1. SrAg3Ga(100) surface (I4mm, No. 107), t_film = 7.0 Å: optB88-vdW average DOS within approximately ±0.2 eV of the Fermi level 0.535 states/eV per atom
2. CV2 (P-3m1, No. 164), O-for-C substitution (O(C)), 1 out of 9: HSE06 hybrid DFT (remark: doubtful: it includes the strain energy of another functional's geometry) substitutional energy -1.92 eV
3. zinc metastannate(010) surface (Pnc2, No. 30), t_film = 7.8 Å: r2SCAN meta-GGA E_vac − E_VBM 5.98 eV
4. Ti8Co7Ir (I4/mmm, No. 139): r2SCAN meta-GGA crystallographic density D_x 7.549 g/cm³, average distance from each atom to its closest neighbor 2.582 Å, a-axis length 8.496 Å, unit-cell parameter c 6.020 Å, mean Ir–neighbor distance (12 nearest neighbors) 2.759 Å, mean Co–neighbor distance (12 nearest neighbors) 2.734 Å
5. PdNiGe (P31m, No. 157): MS1 average DOS within approximately ±0.4 eV of the Fermi level 0.304 states/eV per atom
6. Ga5AlP5As (P1), Si substituting for P (site 5 of 5), 1 in 10: DFT (PBEsol) (remark: doubtful: it relaxed to a cell whose proportions differ from the given one's by over 8%) substitutional energy 1.38 eV
7. Pt2Cu3 (C2/m, No. 12), neutral interstitial C atom (C(i)), 30-atom supercell: DFT (PBEsol) average DOS within approximately ±0.4 eV of the Fermi level 0.555 states/eV per atom
8. CuAgV2O6 (Immm): DFT (PBEsol) (remark: doubtful: the cell and its end members may not have kept one structure) alloy formation enthalpy from the Im-3 parent compounds CuVO3 and AgVO3 -14.33 meV atom⁻¹
9. CsRbAg6Te4 (C2/m, No. 12): HSE06 hybrid DFT shear modulus (VRH average) 5.10 GPa, VRH-averaged elastic modulus E 12.82 GPa, alloy formation enthalpy from the P-3m1 parent compounds RbAg3Te2 and CsAg3Te2 0.886 meV atom⁻¹, ν (Hill average) 0.258, polycrystalline longitudinal sound velocity 1.809 km/s, polycrystalline shear wave velocity 1.033 km/s
10. AuCu5 (Cmmm), (100) surface, 9.2 Å film: r2SCAN meta-GGA specific surface energy 1.62 J/m²
11. pentamagnesium digallide (C2/c, No. 15): DFT (PBEsol) minimum distance between any two atoms 2.767 Å
12. RhSi3As2 (P1), Ru substituting for Rh (site 1 of 2), 1 in 6: r2SCAN meta-GGA substitutional energy 1.15 eV
13. Sn2CdSeTe2 (C2, No. 5): r2SCAN meta-GGA average DOS within approximately ±0.4 eV of the Fermi level 0.175 states/eV per atom
14. KNa2Au3C6 (C2/m, No. 12): DFT (PBEsol) effective mass of electrons 0.31 m_0
15. TaRh2Ni (I4/mmm, No. 139): DFT (PBEsol) cell volume per atom 13.7 A^3/atom
16. PbTi2SnO6 (Amm2, No. 38), neutral interstitial H atom (H(i)), 30-atom cell, chemical potentials of the pure elements: DFT-LDA (remark: doubtful: it includes the strain energy of another functional's geometry) defect formation energy 0.67 eV
17. FrLiMgTe2(100) surface (I-4m2, No. 119), t_film = 11.5 Å: r2SCAN meta-GGA (remark: doubtful: the cells may differ in a second way, such as a distortion that only some of them made, so their differences needn't come from the stated change) E_vac − E_VBM 4.56 eV
18. Ir2Rh3(010) surface (P2_1/m, No. 11), t_film = 7.6 Å: DFT (PBEsol) average DOS within approximately ±0.2 eV of the Fermi level 1.712 states/eV per atom
19. Sr2AuIn7 (Cmm2, No. 35), Ba-for-Sr substitution (BaSr) (next to 16 In), 1 out of 6: DFT (PBEsol) a-axis length 6.621 Å, b lattice parameter 6.623 Å, unit-cell parameter c 12.35 Å, average distance from the dopant site to its 16 nearest neighbors 3.778 Å, volume change per atom 0.662 %
20. Cs2N3Cl (P4/mbm, No. 127): DFT (PBEsol) cell volume per atom 25.2 A^3/atom
21. wurtzite-stannite Ag2ZnSiS4: DFT-LDA (remark: doubtful: it includes the strain energy of another functional's geometry) formation energy per atom -0.53 eV/atom
22. LaTlSSe (R3m, No. 160): r2SCAN+SOC effective mass of electrons 0.80 m_0
23. AsS (P212121), P substituting for S (site 1 of 2), 1 in 16: TM net spin magnetisation per cell 1 Bohr magnetons, maximum atom-resolved spin moment 0.309 Bohr magnetons
24. InGa3P3As (Cm, No. 8), S-for-P substitution (SP) (site 2 of 4), 1 out of 12: DFT (PBEsol) (remark: doubtful: it relaxed to a cell whose proportions differ from the given one's by over 8%) substitutional energy 0.37 eV
25. NbPtSi (Pnma), (010) surface, 7.6 Å film: BEEF-vdW average DOS within approximately ±0.2 eV of the Fermi level 0.862 states/eV per atom
26. Rb2TiCl4Br2 (I4/mmm), (100) surface, 3.6 Å film: r2SCAN+D3(BJ)-ATM CBM depth below vacuum 4.66 eV
27. diamond (carbon), (111)-oriented surface, H-terminated 4.1 Å slab: r2SCAN meta-GGA CBM depth below vacuum 0.66 eV
28. ZnAlSiN3 (P1, No. 1): r2SCAN meta-GGA calculated maximum gap around the Fermi energy 3.980 eV, calculated HOMO-LUMO gap 3.980 eV
29. BeCdHgS3 (P3m1, No. 156): DFT (PBEsol) lowest optical phonon frequency at Γ (imaginary shown as negative) 28.46 cm⁻¹
30. Y3Sc2In2N7 (R3m, No. 160), neutral interstitial H atom (H(i)), 42-atom supercell: r2SCAN+D3(BJ) calculated maximum gap around the Fermi energy 1.255 eV, calculated HOMO-LUMO gap 0.000 eV
31. Ti2Te (I4/mmm, No. 139), Hf-for-Ti substitution (HfTi), 1 out of 18: r2SCAN-L substitutional energy 0.34 eV
32. Fe2Pd5(001) surface (C2/c, No. 15), t_film = 7.0 Å: DFT (PBEsol) average distance from each atom to its closest neighbor 2.505 Å, z_max − z_min of the slab's atomic positions 6.096 Å, minimum distance between any two atoms 2.439 Å